Simulation summary

According to PBE+U, CaFe2Si4O12 (C2) has a magnetic moment of 0.00 μB per atom. At the Stillinger-Weber (force field) level, ordered CdSe0.8Te0.2 (I-4m2) shows an elastic constant C44 of 32.53 GPa, a Poisson's ratio (Hill average) of 0.268, a longitudinal speed of sound in a polycrystal of 3.885 km/s, a transverse speed of sound in a polycrystal of 2.189 km/s and an elastic Debye temperature of 236.3 K. At the rev-vdW-DF2 level, TaNb4N5 (Cm) (remark: doubtful: it includes the strain energy of another functional's geometry) shows a formation energy of -1.34 eV per atom. According to PW91, Ba2SrSn3O9 (P4/mmm) has a volume of 14.6 Å³ per atom. According to r2SCAN, L12 PtNi3 (same cell size and shape as PtCu3) has a magnetic moment of 0.74 μB per atom. As measured, unstrained PtNi3 (Cu3Au type, Pm-3m) has a saturation moment per atom of 0.415 μB (0 K, ordered state). At the r2SCAN level, NbW3Si8 (Cmmm) (+2% uniaxial strain along [010]) shows a density of states within about 0.4 eV of the Fermi level of 0.227 states/eV per atom. According to optB88-vdW, L12 MgAg3 has a shear modulus (Hill average) of 28.90 GPa, a Young's modulus (Hill average) of 77.80 GPa, an elastic constant C11 of 105.0 GPa, an elastic constant C12 of 73.72 GPa and an elastic constant C44 of 43.51 GPa. At the PET-OMAD-S (machine-learned potential) level, Co3NiSi8 (Pmmm) ((001) in-plane biaxial strain of +3%) shows an energy relative to the unstrained cell of 20.00 meV/atom and a mean in-plane stress, positive in tension of 7.610 GPa. At the r2SCAN level, WRu (R-3m) shows a density of states within about 0.2 eV of the Fermi level of 0.900 states/eV per atom and a mean Fermi velocity of 5.752 10⁵ m/s. According to LDA, PdGa2Si2 (P-3m1) (same cell size and shape as PdAl2Si2) has a density of states within about 0.2 eV of the Fermi level of 0.279 states/eV per atom. At the PBEsol+SOC level, a 2D slab of ZrTi2SnS8 (under an in-plane biaxial strain of +2%) shows a calculated band gap of 0.45 eV. According to PBEsol, ordered Hg0.5Zn0.5S0.5Se0.5 (P3m1) has a calculated smallest direct gap of 0.210 eV. According to r2SCAN, AlTaO4 (P-4m2) (remark: doubtful: it includes the strain energy of another functional's geometry) has a formation energy of -3.01 eV per atom. At the r2SCAN level, Pt2Ge (Pnma) shows a density of states within about 0.4 eV of the Fermi level of 0.228 states/eV per atom. At the r²SCAN+rVV10 level, TiW3 (P2/m) shows a density of states within about 0.2 eV of the Fermi level of 0.831 states/eV per atom and a mean Fermi velocity of 4.229 10⁵ m/s. According to r2SCAN, KLaTi2O6 (P4/mmm) has a calculated band gap of 2.38 eV.